DFT results

According to r2SCAN+rVV10, orthorhombic SnMn2Se4 (Pnma) has a hole mass (along b) of 0.31 m_e, a hole mass (along c) of 2.9 m_e and a hole mass (along a) of 37 m_e. According to r2SCAN+U, monoclinic TlCuSeO5H (P21/m) has a field gradient Vzz (H) of 3.97 ×10²¹ V/m², a field gradient's asymmetry (H) of 0.03, a quadrupole coupling size (H) of 0.275 MHz, a highest NQR line (H) of 0.208 MHz, a field gradient Vzz (Se) of 6.92 ×10²¹ V/m² and a field gradient's asymmetry (Se) of 0.31. According to r²SCAN, tetragonal lanthanum dicarbide has a permittivity at 633 nm (ε1) of -4.4 and a permittivity at 633 nm (ε2) of 0.81. According to r²SCAN, trigonal Cu2LuNaP2 (P-3m1) has a volume of 17.4 Å³/atom. According to r²SCAN, rhombohedral HfCe4O10 (R-3m) has a hole mass (in the ab plane) of 1.6 m_e. At the r²SCAN level, tetragonal Al3NiLa (I4mm) shows a field gradient Vzz (La) of 7.59 ×10²¹ V/m², a field gradient's asymmetry (La) of 0.00, a quadrupole coupling size (La) of 37.8 MHz, a highest NQR line (La) of 8.10 MHz, a field gradient Vzz (Ni) of 1.44 ×10²¹ V/m² and a field gradient's asymmetry (Ni) of 0.00. According to r²SCAN, Ag4(SO4)Te (P213) has a bulk over shear modulus of 2.75, a longitudinal sound speed of 3.16 km/s, a transverse sound speed of 1.56 km/s, a mean sound speed of 1.76 km/s, a Debye temperature of 205 K and a minimum lattice thermal conductivity of 0.54 W/(m K). According to r²SCAN, orthorhombic Zn6Cu5Ru (Immm) has a states at the Fermi level per eV per atom of its element (Ru 4d) of 0.97, a states at the Fermi level per eV per atom of its element (Cu 3d) of 0.083 and a states at the Fermi level per eV per atom of its element (Zn 3d) of 0.012. According to r²SCAN, Sc2MgFeC (P4/mmm) has a plasma frequency of 2.14 eV, a rms Fermi velocity of 3.00 ×10⁵ m/s, a resistivity times mean free path of 35.4 ×10⁻¹⁶ Ω m², a lowest plasma frequency of 2.02 eV, a highest plasma frequency of 2.19 eV and a resistivity times mean free path along best axis of 34.4 ×10⁻¹⁶ Ω m². According to r²SCAN, CaNi3P2 (C2/m) has a bulk modulus of 132 GPa. At the r²SCAN level, Y2Pt (Pnma) shows a formation energy of -1.00 eV/atom. At the r²SCAN level, orthorhombic ZrNiLa2S5 (Cmc21) shows a theoretical band gap of 0.00 eV. At the r2SCAN+rVV10 level, monoclinic Rb4HI2Cl (P2/m) shows an electron mass (along b) of 0.73 m_e, an electron mass (at 11° from the normal to the ab plane) of 0.88 m_e and an electron mass (at 11° from a) of 1.9 m_e. According to r²SCAN, orthorhombic ZnSc3O (Cmcm) has a quadrupole coupling size (O) of 0.633 MHz and a highest NQR line (O) of 0.189 MHz. According to r²SCAN, monoclinic MoAs4 (C2/c) has a reflectance (450 nm) of 48 %, a reflectance (550 nm) of 45 %, a reflectance (633 nm) of 44 % and a reflectance (650 nm) of 44 %. At the r2SCAN+rVV10 level, triclinic C11H9NO2 (P-1) shows an elastic constant (C24) of 2.1 GPa, an elastic constant (C25) of -1.0 GPa, an elastic constant (C26) of 1.1 GPa, an elastic constant (C34) of -3.4 GPa, an elastic constant (C35) of 10.1 GPa and an elastic constant (C36) of -0.1 GPa.